Computed values

Within ωB97M-V//ωB97X-D3(BJ), the gas-phase fragmentation [Ni(O)H]⁺ (rearranged structure) → [NiH]⁺ + O (remark: not checked against measurements) is found to have a dissociation energy at 0 K of 5.09 eV.
Within r2SCAN+rVV10, a gain peak (mostly the antisymmetric deformation of CH3 bonded to N) in the infrared difference spectrum (after less before, reacting groups only, field normal to the surface, 20 cm-1 line width) of the step O-H* + HfCp(NMe2)3 → O-Hf(C5H5)(NMe2)2* + HNMe2 on hydroxylated α-cristobalite SiO₂(101) (single silanols, 4.9 OH/nm²) (slab model with a cell area of 1.6 nm²) (remark: not checked against measurements; the product may have lower forms) is found to have an infrared intensity gained (per cell, as that of one line of the same height) of 8.8 km/mol.
One Ar atom in AlN in non-crystalline form was studied in transition-state theory on rev-vdW-DF2 on r2SCAN+rVV10 geometries (remark: not checked against measurements; a learned potential made the glass; uncertain by an order of magnitude or more; a real film may be far more permeable; in some cells a lower path may be missing, or one of the path's saddles is unconfirmed, so the barrier may be too low), where its log10 of the permeability in mol/(m s Pa) (dilute gas, 25 °C, median over 5 cells) equals -139.4, its log10 of the permeability in mol/(m s Pa) (dilute gas, 200 °C, median over 5 cells) equals -93.2 and its log10 of the permeability in mol/(m s Pa) (dilute gas, 400 °C, median over 5 cells) equals -69.8.
Within scalar-relativistic ωB97M-V, the Kr–W pair (neutral atoms, isolated) (lowest-energy state found, with respect to the isolated atoms) (remark: not checked against measurements; lacks spin-orbit coupling, which matters here) is found to have an interaction energy (3 Å apart) of 0.159 eV and an interaction energy (3.25 Å apart) of 0.083 eV.
A Ga atom (bonded to 5 O; 3.80 Å from the defect) at interstitial H (charge -1; as H on metal; nearest metals In at 2.1 Å, In at 2.2 Å, In at 2.2 Å, In at 2.9 Å and Zn at 2.9 Å) in amorphous phase of In-Ga-Zn-O with 5:1:6 cation stoichiometry was studied in r2SCAN (remark: such values missed their lab check; a learned potential made the glass; usually not the lowest form at this charge; the sign means little, as η is near 1), where its quadrupole coupling C_Q of ⁷¹Ga equals 13.0 MHz and its field-gradient asymmetry η equals 0.95.
Within HSE06-D3(BJ)//r2SCAN+rVV10, the reaction HfCp2Cl2 → Hf(C5H5)2Cl* + Cl* (HfCp2Cl2 = dichlorobis(cyclopentadienyl)hafnium) on amorphous WO₃ with an OH density of 4.1 nm⁻², as a model of native W oxide (1.46 nm² periodic slab model) (remark: r2SCAN+rVV10 missed its lab check on barriers; a lower path may exist; one patch of a glass that a learned potential made) is found to have an activation barrier (from the adsorbed state) of 0.46 eV and a transition-state energy (relative to the separated reactants) of -0.78 eV.
Within detailed balance with unit sticking on r2SCAN+rVV10//rev-vdW-DF2, CH3CH2CH3 adsorbed on Si-terminated CoSi2(111) (remark: the same calculation in rev-vdW-DF2 missed its lab check on binding energies) is found to have a log10 of the desorption rate constant in s⁻¹ (200 °C) of 12.4, a log10 of the desorption rate constant in s⁻¹ (300 °C) of 12.8 and a log10 of the desorption rate constant in s⁻¹ (400 °C) of 13.0.
Within optB88-vdW//rev-vdW-DF2, the conversion of TaNI₄* + H* to TaNI₃* + HI* on the N termination of ε-TaN(10-11) (remark: the same calculation in rev-vdW-DF2 missed its lab check; only an estimate, as no saddle converged) is found to have an activation barrier from the separately adsorbed reactants of 2.49 eV.
Within HSE06-D3(BJ)//r2SCAN+rVV10, the reaction H* + H* → H2(g) (recombinative desorption) at neighbouring atoms of two dimers in one row (Si-H and Si-H) on otherwise clean 2×1-reconstructed Si₀.₂₅Ge₀.₇₅(001) (2.51 nm² simulation cell) (remark: r2SCAN+rVV10 missed its lab check on barriers; one random arrangement of the alloy) is found to have an activation barrier of 2.02 eV and a reverse barrier (from the adsorbed products) of 0.39 eV.
Within r2SCAN-D4//ωB97X-D3(BJ), the gas-phase reaction Hf(CH3O)(MeCp)2(CH3) + B(OH)(OSiH3)2 → Hf(OB(OSiH3)2)(MeCp)2(CH3) + CH3OH (second reactant: a molecular model of boron's hydroxyl; surface modeled: silica) (remark: not checked against measurements) is found to have an activation enthalpy at 298 K (from separated reactants, singlet path) of -8.7 kJ/mol.
hydrogen interstitial in a-InGaZnO₄ (simulation cell of 168 atoms, sample ID 4) was studied in DD-PBE0 + transition-state theory with r2SCAN prefactors (remark: a learned potential made the glass; the activation energy is too high, to judge by measurements; the highest saddle's energy is only estimated), where its log10 of the defect's diffusivity in cm²/s (charge +1, at 100 °C) equals -20.4, its log10 of the defect's diffusivity in cm²/s (charge +1, at 200 °C) equals -16.1, its log10 of the defect's diffusivity in cm²/s (charge +1, at 300 °C) equals -13.4 and its log10 of the defect's diffusivity in cm²/s (charge +1, at 400 °C) equals -11.4.
Within r2SCAN + T-matrix and Boltzmann transport, a lithium atom occupying a hafnium lattice site (Li_Hf) in monoclinic hafnium oxide ([defect] = 1×10²⁰ cm⁻³, q = -3, ignoring scattering from mobile carriers) (remark: this method missed its lab check on dopants that give free carriers; the defect's scattering is probably a little low; the host's anharmonic force constants fit less well than usual; rough, as an atom is too loosely held to be harmonic) is found to have a mean phonon-defect scattering rate (1.5 THz) of 16 ns⁻¹, a mean phonon-defect scattering rate (2 THz) of 53 ns⁻¹, a mean phonon-defect scattering rate (3 THz) of 100 ns⁻¹, a mean phonon-defect scattering rate (4 THz) of 98 ns⁻¹, a mean phonon-defect scattering rate (6 THz) of 120 ns⁻¹ and a mean phonon-defect scattering rate (8 THz) of 130 ns⁻¹.
Within r2SCAN+rVV10, a shorted capacitor of tetragonal (P4mm) BaTiO3 (001) between Pt(001) electrodes (17 cation planes thick, ending in BaO, at -3% biaxial strain, fcc Pt strained to fit the film, single domain, at the interface that the polarization points toward) (remark: not checked against measurements; an interface reacted) is found to have an areal density of contacts from the film's Ba to the electrode's Pt of 33.8 per nm², a shortest length of contacts from the film's Ba to the electrode's Pt of 3.10 Å and a mean length of contacts from the film's Ba to the electrode's Pt of 3.90 Å.
the aqueous cleavage of the Si-O bond of SiF2-O in the ring SiF2O(SiH2O)3 (a cluster model of SiO2) by water (helped by H3PO4) (microsolvated by 3 extra waters, 1 mol/L etchant, associative route) was studied in ωB97M-V/SMD//B3LYP-D4 (remark: this method missed its lab check), where its gas-phase electronic part of the Gibbs energy barrier at 25 °C equals -50.9 kJ/mol, its continuum solvation part of the Gibbs energy barrier at 25 °C equals 41.4 kJ/mol, its zero-point part of the Gibbs energy barrier at 25 °C equals -3.2 kJ/mol, its thermal enthalpy part of the Gibbs energy barrier at 25 °C equals -4.9 kJ/mol and its entropic (-TΔS) part of the Gibbs energy barrier at 25 °C equals 71.1 kJ/mol.
the SnO⁺ + I + 2e⁻ channel in electron ionization of gaseous SnOI was studied in B2GP-PLYP-D3(BJ)//ωB97X-D3(BJ) (remark: not checked against measurements), where its thermochemical threshold energy at 0 K equals 10.33 eV.
Within r2SCAN+rVV10, the reaction HCl(g) → Cl(surface) + 1/2 H2(g) on Cl-adsorbed Al(110) (θ = 17.8 Cl/nm², initially adsorbate-free surface) (in-plane supercell area: 0.90 nm2) (remark: this method missed its lab check; a rebuilt layer, which a real surface needn't reach) is found to have a mean reaction energy (from zero up to this coverage) of -1.40 eV.
Within r2SCAN+rVV10, wurtzite AlN with 25% Sb on the cation sublattice (stress-free, Al₃₆Sb₁₂N₄₈ SQS supercell, one configuration) is found to have a volume per cation site of 23.65 Å³, a c/a ratio of 1.591 and a mean internal parameter u of 0.3804.
Within harmonic transition-state theory on RPBE//rev-vdW-DF2, the MoH₂* + H* → MoH* + H₂* step on the (321) surface of Mo (remark: only an estimate, as no saddle converged) is found to have a log10 of the forward rate constant in s⁻¹ (200 °C, per site at unit coverages) of 2.2, a log10 of the forward rate constant in s⁻¹ (300 °C, per site at unit coverages) of 4.3, a log10 of the forward rate constant in s⁻¹ (400 °C, per site at unit coverages) of 5.9 and a log10 of the backward rate constant in s⁻¹ (300 °C, per site at unit coverages) of 12.1.
An O atom (bonded to 1 In and 3 Zn; 2.70 Å from the defect) at an O vacancy (charge 0; the missing O was bonded to 2 In and 2 Zn; nearest metals Zn at 1.6 Å, In at 2.0 Å, Zn at 2.2 Å, In at 2.6 Å and Zn at 2.7 Å) in amorphous In-Zn oxide (In:Zn = 1:3) was studied in HSE06 on r2SCAN geometries (remark: such values missed their lab check; a learned potential made the glass; it may ionize in a larger cell), where its quadrupole coupling C_Q of ¹⁷O equals 2.04 MHz.
A Ga atom (bonded to 4 O at 1.79 to 1.95 Å; 2.2 Å from the defect's centre; 0.4 Å into the amorphous InGa3Zn2O8 from the interface) at an O vacancy with added 2 H (charge +4; 1.1 Å into the amorphous Al2O3 from the interface) in a stack of amorphous Al₂O₃ film on amorphous InGa₃Zn₂O₈ was studied in PBEsol ΔSCF on HSE06 geometries (remark: atoms' shifts narrowly missed their lab check; one small model of the interface; includes a wider rearrangement of the stack; atoms move off their sites; the passivant doesn't stay bonded at the defect), where its core-level Ga 2p binding-energy shift (relative to the same atom without the defect) equals 0.90 eV, its initial-state part of the Ga 2p shift (relative to the same atom without the defect) equals 0.84 eV and its final-state (screening) part of the Ga 2p shift (relative to the same atom without the defect) equals 0.06 eV.
Within CCSD(T)//ωB97X-D3(BJ), the RhO⁺ + F + 2e⁻ channel in electron ionization of gaseous RhOF (remark: not checked against measurements; some of this molecule's thresholds have a large triples correction) is found to have a thermochemical threshold energy at 0 K of 12.78 eV.
a freestanding (001)-oriented Hf₀.₅Zr₀.₅O₂ thin film 6 cation layers thick, cut from the ferroelectric orthorhombic Pca2_1 phase (polar axis c, Hf and Zr in alternate planes, at +1.5% biaxial strain, bare, faces named by its polarization as cut) was studied in LDA on r2SCAN+rVV10 geometries (remark: not checked against measurements; the film left that phase as it relaxed, and what it became depends on the search), where its excess energy per surface area (mean of both faces, relative to the equally strained crystal) equals 1.617 J/m², its energy relative to the bulk monoclinic (P21/c) phase without strain equals 547.5 meV per cation and its vacuum level at the polarization's positive face minus that at its negative face equals 0.00 eV.
the gas-phase addition reaction Ir[MeC(NMe)2](CO)₂ + SiH₄ → IrH[MeC(NMe)2](SiH₃)(CO)₂ (Me-amd: N,N'-dimethylacetamidinate) was studied in ωB97X-D3(BJ), where its reaction entropy at 298 K and 1 bar equals -147.9 J/(mol K) and its zero-point contribution to the reaction enthalpy equals 8.2 kJ/mol.
a 4-layer stack of H-MoTe2 in AbA BcB CaC AbA stacking (sites lettered from the bottom, anions in capitals, doped by two symmetric gates, carriers at 300 K, atoms held fixed) was studied in rev-vdW-DF2 (remark: not checked against measurements), where its share of the carriers on layer 3 from the bottom with 1×10¹³ holes per cm² equals 0.37, its share of the carriers on layer 4 from the bottom with 1×10¹³ holes per cm² equals 0.43, its share of the carriers on layer 1 from the bottom with 0.3×10¹³ holes per cm² equals 0.01, its share of the carriers on layer 2 from the bottom with 0.3×10¹³ holes per cm² equals 0.10, its share of the carriers on layer 3 from the bottom with 0.3×10¹³ holes per cm² equals 0.42 and its share of the carriers on layer 4 from the bottom with 0.3×10¹³ holes per cm² equals 0.47.